According to r2SCAN, with independent particles, BaOs2Ir2B4 (P-4) has a film's extinction coefficient k at 193 nm of 1.79, a film's refractive index n at 193 nm of 1.86 and a thickness for an optical density of 3 at 193 nm of 60 nm. According to r2SCAN with the gap of HSE06, with independent particles, SrMg2N2 (P-3m1) has a film's extinction coefficient k at 193 nm of 1.28 and a film's refractive index n at 193 nm of 2.29. According to r2SCAN+rVV10, with independent particles, Ta2AgB3 (P-3m1) has a film's extinction coefficient k at 193 nm of 1.94, a film's refractive index n at 193 nm of 2.07 and a thickness for an optical density of 3 at 193 nm of 54 nm. According to r2SCAN+U with the gap of HSE06, with independent particles, wolframite-type manganese molybdate (P2/c) has a film's extinction coefficient k at 193 nm of 1.20 and a film's refractive index n at 193 nm of 1.97. According to r2SCAN+rVV10, with independent particles, MgRhBi (Ima2) has a film's extinction coefficient k at 193 nm of 2.03, a film's refractive index n at 193 nm of 1.40 and a thickness for an optical density of 3 at 193 nm of 54 nm. At the r2SCAN+rVV10 with the gap of HSE06, with independent particles level, Pb4HfSn3O12 (R3) shows a film's extinction coefficient k at 193 nm of 1.18 and a film's refractive index n at 193 nm of 2.17. According to r2SCAN+rVV10 with the gap of HSE06, with independent particles, La16As2O16Te3Se2 (Immm) has a film's extinction coefficient k at 193 nm of 1.17 and a film's refractive index n at 193 nm of 2.19. At the r2SCAN, with independent particles level, Hf5IrBi2 (I4/mcm) shows a film's extinction coefficient k at 193 nm of 2.54, a film's refractive index n at 193 nm of 1.97 and a thickness for an optical density of 3 at 193 nm of 41 nm. According to r2SCAN with the gap of HSE06, with independent particles, Ba2GaNbO6 (Fm-3m) has a film's extinction coefficient k at 193 nm of 1.20 and a film's refractive index n at 193 nm of 2.13. According to r2SCAN+U with the gap of HSE06, with independent particles, LiCu3HfTiO6 (C2) has a film's extinction coefficient k at 193 nm of 1.27 and a film's refractive index n at 193 nm of 2.05. At the r2SCAN with the gap of HSE06, with independent particles level, Ba2CuReN4 (P21/m) shows a film's extinction coefficient k at 193 nm of 1.31 and a film's refractive index n at 193 nm of 2.04. According to r2SCAN with the gap of HSE06, with independent particles, Mn3ScO6 (P1) has a film's extinction coefficient k at 193 nm of 1.23 and a film's refractive index n at 193 nm of 2.30.